Simulation summary

Q: What does r2SCAN give for a phosphorus-for-selenium substitution ($\mathrm{P_{Se}}$) (next to 1 Ga and 3 Ni) in Ni$_{5}$GaSe$_{8}$ in I-4m2, No. 119 (1 out of 16)?
A: The lattice constant a is 7.119 Å, the lattice constant c is 10.06 Å, the mean distance from the doped site to its 4 nearest neighbours is 2.297 Å and the change in volume per atom is -1.218 %.

Task: estimate the r2SCAN result for a neutral arsenic antisite on the indium site ($\mathrm{As_{In}}$) (site 2 of 4) in In$_{4}$GaAl$_{2}$As$_{7}$ in R3m, No. 160 (42-site supercell).
Answer: net spin moment of the cell 0.000 μB and largest spin moment on one atom 0.000 μB

Q: What does HSE06 give for the (1 1 0) surface of HfZrBi in I4mm, No. 107 (13.2 Å thick film) (remark: doubtful: it includes the strain energy of another functional's geometry)?
A: The surface energy is 1.33 J/m².

Task: estimate the PET-MAD-S 1.6+D3(BJ) (machine-learned potential) result for the (0 0 1) surface of Cu$_{2}$HfSSe$_{2}$ in C2/m, No. 12 (6.6 Å thick film).
Answer: surface energy 0.61 J/m²

Task: estimate the LDA result for Al substituting for Mg (site 1 of 3) in Mg3CdZn2S6 in Cm (1 in 9) (remark: doubtful: it includes the strain energy of another functional's geometry).
Answer: substitution energy 2.07 eV

Q: What does PET-OMat-S (machine-learned potential) give for a nickel-for-ruthenium substitution ($\mathrm{Ni_{Ru}}$) in L12 NbRu$_{3}$ (1 out of 24)?
A: The substitution energy is -0.24 eV.

Q: What does vdW-DF3-opt1 give for AuCuSi in F-43m, No. 216?
A: The volume is 15.8 Å³ per atom.

Q: What does r2SCAN+rVV10 give for GeTe in P3m1, No. 156?
A: The density of states within about 0.2 eV of the Fermi level is 0.113 states/eV per atom.

Task: estimate the r2SCAN+SOC result for a bismuth-for-tin substitution ($\mathrm{Bi_{Sn}}$) (site 2 of 2) in TaSn$_{4}$Se$_{10}$ in P-3m1, No. 164 (1 out of 12).
Answer: density of states within about 0.4 eV of the Fermi level 0.218 states/eV per atom

Task: estimate the PBEsol0 result for ordered CdSe$_{0.125}$S$_{0.375}$Te$_{0.5}$ in Pm, No. 6 (remark: doubtful: it includes the strain energy of another functional's geometry).
Answer: energy of mixing from Cd2SeTe and Cd2STe in the R3m structure 0.618 meV/atom

Task: estimate the PET-OMAD-S (machine-learned potential) result for a neutral missing sulfur atom ($\mathrm{v_{S}}$) (site 6 of 6) in a sheet of TaSn$_{3}$S$_{6}$Se$_{2}$ (36 atoms per supercell, pure elements as reference).
Answer: formation energy 1.56 eV

Task: estimate the LDA result for the (001) surface of Ti3B3N in Cmcm (7.5 Å film).
Answer: density of states within about 0.2 eV of the Fermi level 0.481 states/eV per atom

Q: What does vdW-DF2 give for a neutral interstitial copper atom ($\mathrm{Cu_{i}}$) in Ge$_{6}$SSe$_{4}$Te in P1, No. 1 (24-site supercell)?
A: The calculated gap between filled and empty levels is 0.000 eV.

Q: What does LDA give for BaLaTe$_{2}$ in R-3m, No. 166 (remark: doubtful)?
A: The density of states within about 0.4 eV of the Fermi level is 0.505 states/eV per atom.

Q: What does PBEsol give for Na substituting for Ge in A15 Nb3Ge in Pm-3n (1 in 8)?
A: The substitution energy is 4.76 eV.

Task: estimate the r2SCAN result for the (0 0 1) surface of Y$_{2}$InN in Cmcm, No. 63 (4.8 Å thick film).
Answer: surface energy 1.02 J/m²

Task: estimate the r2SCAN result for Hf$_{2}$TiMoN$_{2}$ in Amm2, No. 38.
Answer: formation energy -1.15 eV per atom

Task: estimate the mBEEF result for Co$_{2}$NiPd$_{5}$ in P2/m, No. 10.
Answer: calculated band gap 0.00 eV

Task: estimate the r2SCAN result for a neutral missing zirconium atom ($\mathrm{v_{Zr}}$) in ordered ReO3-type FeZrF$_{6}$ (32 atoms per supercell, pure elements as reference) (remark: doubtful: the run may have ended in a false, metastable or unconverged electronic or spin state).
Answer: formation energy 10.44 eV

Q: What does rMS-RPBEl give for the (11-20) surface of Co$_{2}$PdNi in P-6m2, No. 187 (7.7 Å thick film)?
A: The density of states within about 0.2 eV of the Fermi level is 0.870 states/eV per atom, the spin polarisation near the Fermi level is -69.48 % and the largest spin moment on one atom is 2.044 μB.

Q: What does r2SCAN give for the (0 0 1) surface of ZrP$_{2}$O$_{7}$ in Pnnm, No. 58 (8.2 Å thick film)?
A: The calculated band gap is 2.27 eV.

Task: estimate the vdW-DF2 result for a neutral missing hafnium atom ($\mathrm{v_{Hf}}$) (next to 6 C) in Hf$_{6}$ZrC$_{3}$N$_{4}$ in C2/m, No. 12 (42-site supercell).
Answer: density of states within about 0.4 eV of the Fermi level 0.246 states/eV per atom

Q: What does r2SCAN give for a cobalt-for-nickel substitution ($\mathrm{Co_{Ni}}$) (site 2 of 2) in Ni$_{6}$ZnSn in P-6m2, No. 187 (1 out of 18)?
A: The density of states within about 0.4 eV of the Fermi level is 0.824 states/eV per atom, the spin polarisation near the Fermi level is -43.81 % and the largest spin moment on one atom is 1.826 μB.

Q: What does PBEsol give for a neutral missing arsenic atom ($\mathrm{v_{As}}$) in UAsS in I4/mmm, No. 139 (30-site supercell)?
A: The mean outward shift of the defect site's first shell of neighbours is -0.063 Å and the largest shift of a host atom is 0.171 Å.